Q: What does GGA-PBE give for a 2D form of MoSe2?
A: The electron affinity is 3.90 eV.

Q: What does HSE give for In substituting for Ge in Ge2SiN4 in I-42d (1 in 8)?
A: The calculated widest gap near the Fermi level is 3.127 eV, the calculated gap between filled and empty levels is 0.000 eV, the net spin moment of the cell is 1 μB and the largest spin moment on one atom is 0.190 μB.

Q: What does GGA-PBE give for the (010) surface of Ag2CdSn in P21/m (7.2 Å film)?
A: The calculated band gap is 0.00 eV.

Task: estimate the GGA-PBE result for a (010)-oriented AlCu2InO4 surface in C2/m, no. 12 (film 6.2 angstroms in thickness).
Answer: ionization energy 4.78 eV